{"formula": "reaction intermediate of MoH(O)2Cl + BH3 → MoH2(O)2 + BH2Cl (ligand exchange, gas phase)", "case": "singlet, with both the reactant and the product bonds", "xc": "PW6B95-D3(BJ)//ωB97X-D3(BJ)", "remark": "not checked against measurements", "enthalpy at 298 K relative to the separated reactants [kJ/mol]": -77.7}